r²SCAN50 gives BaSrPb2O6 [I-42m] (remark: doubtful: the cell and its end members may not have kept one structure) an energy of mixing ΔE_mix (reference states: BaPbO3 and SrPbO3, both in space group I4/mcm) of 4.753 meV/atom.